HSE06 gives interstitial C near the interface of amorphous Al2O3 on amorphous InGaZn4O7 (1.8 Å into the amorphous InGaZn4O7 from interface 1, bonded to 3 O at charge +4, bonded to 1 O + 2 Zn at charge 0) (remark: one site in one model; one charge is only metastable; not converged with the cell's size; its depth differs with its charge; this method missed its lab check; includes rebonding) a vertical charge transition level above the VBM of amorphous InGaZn4O7 (charge +1 → +2) of 0.34 eV, an E_rel (q: +1 → +2, after the vertical transition) of 3.69 eV and an offset ΔQ of the potential energy minima in the configuration coordinate diagram, +2/+1 of 21.8 amu^½ Å.